Simulation summary

amorphous indium gallium zinc oxide with an atomic ratio of In:Ga:Zn = 1:4:1, O atom (bonded to 3 Ga; 3.34 Å from the defect) at an O vacancy holding one H (charge +1; as H on metal; the missing O was bonded to 1 In, 1 Ga and 1 Zn; nearest metals Ga at 1.9 Å, In at 2.2 Å, Zn at 2.2 Å, Ga at 3.4 Å and Ga at 3.6 Å) / r²SCAN (remark: not checked against measurements; a learned potential made the glass; without the cell's charged background, about 0.2 eV higher per unit of positive charge; with the core hole its sign may differ) / O 1s binding energy shift in the initial-state approximation, relative to the O mean in the pristine film: -0.28 eV / ΔE_B(O 1s, initial state) with respect to the same site in the defect-free cell: 0.02 eV
beta-Si3N4 (0001) (clean surface), Si atom (bonded to 2 H and 2 I) of intact adsorbed SiH2I2, θ = 0.67 nm⁻² / r2SCAN on r2SCAN+rVV10 geometries (remark: the surface is metastable, as it has a lower form; at best metastable, as a reacted form is lower) / ground-state Bader charge of Si: 2.22 e / net Bader charge of the core-ionized silicon atom, core-hole charge included: 0.94 e / adsorbate Bader electron gain in the core-hole state (overstates charge transfer): 0.37
a-GaZnO (Ga:Zn = 5:1), O atom (bonded to 3 Ga at 1.81 to 1.93 Å), quenched structure 5, no defects / r²SCAN (remark: such values missed their lab check; a learned potential made the glass) / oxygen-17 quadrupolar coupling C_Q: 5.54 MHz / quadrupolar asymmetry parameter η_Q: 0.61
α-quartz silicon(IV) oxide, Ge_Si-Zr_Si, charge -1, spin 1/2, about C1 symmetry, nucleus: Zr with 5 O at 1.92 to 2.57 Å, part of the defect, 3.15 Å from the atom with the most spin / r2SCAN on HSE06 geometries (remark: a lower, rearranged state exists; the isotropic part lacks core polarization; in a test radical the isotropic part was over 25% off the all-electron value) / axial hyperfine parameter b of ⁹¹Zr (defined by A∥ = a + 2b): -0.31 MHz
alpha-Al2O3 (R-3c), C on O's site next to F on O's site, charge +1, spin 1, about C1 symmetry, nucleus: O with 4 Al at 1.86 to 1.98 Å, 2.72 Å from the atom with the most spin / DD-PBE0 on HSE06 geometries (remark: the ground state is unsure) / Fermi contact hyperfine coupling a_iso of ¹⁷O: -12.3 MHz / anisotropic ¹⁷O hyperfine coupling constant b (A∥ = a + 2b): -3.23 MHz / oxygen-17 quadrupole coupling constant (QCC): 2.22 MHz / spin-up minus spin-down electron count in the atom's Voronoi cell: 0.039 electrons
[Mn(CH2N5)2(H2O)4] species in an aqueous medium, octahedral, sextet, ligand bound by 2 ring N; ligand, in any protonation state: 5-aminotetrazolate / B3LYP-D4/C-PCM with 12 explicit outer waters / ⟨r(Mn–N_ring)⟩: 2.208 Å / d_avg(Mn–OH₂): 2.273 Å / H-bond count with outer waters (solute as donor): 6 / number of H-bonds accepted by the solute from the outer waters: 7
thermal Mo(C6H6)2/Si2Cl6/H2 ALD of MoSi2 on tetragonal MoSi2(110) with Mo/Si termination, doses: 10 Pa for 2 s then 100 Pa for 10 s then 100 Pa for 10 s, with 5 s purges / a mean-field microkinetic model on optB88-vdW//rev-vdW-DF2 (worse than guessing on published processes) (remark: this model missed its lab check; the model has no sink for the precursor's carbon, so any that stays limits growth; some by-products' volatility is assumed; self-limited growth, with solid SiC favoured) / net Mo loading per cycle at T = 300 °C: 0.57 atoms/nm² / net Si loading per cycle at T = 300 °C: 1.1 atoms/nm²
glassy Ga2O3, O atom (bonded to 3 Ga; 3.89 Å from the defect) at an O vacancy holding two H (charge +2; as one H on metal and a hydroxyl; the missing O was bonded to 3 Ga; nearest metals Ga at 1.7 Å, Ga at 2.1 Å, Ga at 2.9 Å, Ga at 3.3 Å and Ga at 3.4 Å) / HSE06 on r2SCAN geometries (remark: such values missed their lab check; a learned potential made the glass) / oxygen-17 quadrupolar coupling C_Q: 5.63 MHz
elementary step cyclo[CH(O)CH2CH2CHCHCH2CH2CH]* → cyclo[CCH(O)CH2CH2CHCHCH2CH2]* + H* on the Rh(100) surface / rev-vdW-DF2 (remark: this method missed its lab check) / intrinsic activation energy of the surface step, from the adsorbed reactant: 0.07 eV
Na substituted at the Zr position in non-crystalline Cu50Zr50, averaged over sites / RPBE on r2SCAN geometries (remark: not checked against measurements; a learned potential made the glass; only 1 site gave a value) / substitution energy relative to bulk Na and bulk Zr: 1.58 eV
aqueous [Ce(C3H3O4)(H2O)7]³⁺, tricapped trigonal prismatic, singlet, ligand bound by 2 carboxyl O, protonated at carboxyl O; ligand, in any protonation state: malonate / B3LYP-D4/C-PCM with no outer waters / largest harmonic vibrational wave number ν̃: 3830 1/cm
Hf2Si2O5N2 with an amorphous structure, reaction Hf-O + HBr → Hf-Br + H-O of one molecule with one Hf-O bond, at one 2.24 Å bond picked for a low product, with the attacked Hf bonded to 6 O, and the leaving O to 1 Si and 2 Hf at angles of 98° and 142° to the bond, in the product / r2SCAN+rVV10 (remark: a learned potential made the glass; other bonds change too; the molecule splits at another bond first) / net atomic charge on the attacked Hf (Bader): 2.58 e / Bader charge of the leaving oxygen: -1.50 e / Bader charge q of the Br from the incoming molecule: -0.62 e / Bader charge of the transferred hydrogen: 0.65 e
Si(111):H (1 H per topmost Si), ordered monolayer of the alkene C13H24 (Si-H* + R-CH=CH2 → Si-CH2CH2R*, R = undec-10-enyl) / r2SCAN+rVV10 on rev-vdW-DF2 geometries (remark: not checked against measurements; a small difference, which magnifies errors) / ΔE_rxn per additional molecule for a coverage change from 3.13 to 3.91 nm⁻² (exothermic if negative): -2.8 eV / ΔE_rxn per additional molecule for a coverage change from 3.91 to 5.21 nm⁻² (exothermic if negative): 0.1 eV
the reaction SiH4* → SiH3* + H* on Ni/Si-terminated NiSi(111) precovered with 1.7 CH2CHCH2 per nm², 1.16 nm² cell / rev-vdW-DF2 (remark: not checked against measurements; it may split as it lands) / ΔE_r (each adsorbed species calculated separately): -1.17 eV
zinc blende Al0.75Sc0.25N with Ca on 8.33% of the cation sites and Hf on 8.33% of the cation sites, stress-free, one quasi-random Al28Sc12Hf4Ca4N48 cell / HSE06 on r2SCAN+rVV10 geometries (remark: this method missed its lab check) / computed bandgap (counting any defect levels): 3.05 eV
a-InZnO (In:Zn = 1:5), O atom (bonded to 3 In and 1 Zn; 3.11 Å from the defect) at an O vacancy (charge +2; the missing O was bonded to 2 In and 2 Zn; nearest metals In at 2.4 Å, In at 2.5 Å, Zn at 2.6 Å, Zn at 2.6 Å and Zn at 3.4 Å) / LAK on r2SCAN geometries (remark: such values missed their lab check; a learned potential made the glass; the sign means little, as η is near 1) / oxygen-17 quadrupolar coupling C_Q: 2.17 MHz